An O atom (of a hydroxyl; neighbours Ga at 1.86 Å (which has 5 O), In at 2.17 Å (6 O); H at 1.035 Å; 1.03 Å from the defect) at interstitial H (charge +1; as a hydroxyl; nearest metals Ga at 2.3 Å, Zn at 2.6 Å, In at 2.8 Å, In at 2.9 Å and In at 3.0 Å) in amorphous-phase InGaZnO4 was studied in LAK on r2SCAN geometries (remark: such values missed their lab check; a learned potential made the glass; includes a lasting rearrangement of the glass; the sign means little, as η is near 1), where its ¹⁷O C_Q equals 3.58 MHz and its η (EFG) equals 0.96.